Within r2SCAN+rVV10, the reaction Zn-O + H2O → Zn-OH + H-O of one molecule with one Zn-O bond in InGaZnO4 glass (at one 1.98 Å bond picked as typical, with the attacked Zn bonded to 4 O, and the leaving O to 3 Zn and 1 In at angles of 86°, 109° and 114° to the bond, in the product) (remark: a learned potential made the glass; other bonds change too; the molecule falls apart with no barrier) is found to have a Zn–O distance for the scissile bond (attacked to departing atom) of 2.99 angstrom, a distance between the attacked Zn and the O of the molecule of 1.97 angstrom, a distance between the O of the molecule and the transferred H of 1.42 angstrom and an interatomic distance between the departing O and the migrating H of 1.03 angstrom.